Computed values

SrLaCuZnSi2 [P3m1], (01-13) surface by r²SCAN -> surface energy 1.05 J/m2
Al4PtSr (001) surface [Pmma, #51] by r²SCAN -> surface energy 0.83 J/m2
scandium(III) oxide (112) surface [Pna21, #33] by r²SCAN -> surface energy 1.45 J/m2
IrPd3Y3 (11-20) surface [R-3, #148] by r²SCAN -> surface energy 1.29 J/m2
LiWIn26P26 [F-43m], (111) surface by r²SCAN -> surface energy 0.80 J/m2
Al9BaRu2 (30-31) surface [P6/mmm, #191] by r²SCAN -> surface energy 1.32 J/m2
Nb3O10Ru2 (110) surface [P42/mnm, #136] by r²SCAN -> surface energy 1.19 J/m2
AuIn7O24Y8 (1-10) surface [P-1, #2] by r²SCAN -> surface energy 1.11 J/m2